At the HSE level, a native Si interstitial (Si_i) in 3C-SiC (3C polytype, charge +3, spin 1/2, about C3v symmetry, nucleus: Si with 4 C at 1.82 to 1.83 Å and 6 Si at 2.38 to 2.40 Å, part of the defect and with the most spin) (remark: the cell is far too small for this state; the isotropic part lacks core polarization) shows a ²⁹Si isotropic hf coupling (Axx + Ayy + Azz)/3 of -2.57 MHz and an anisotropic HF interaction constant b for ²⁹Si (defined by A∥ = a + 2b) of -2.33 MHz.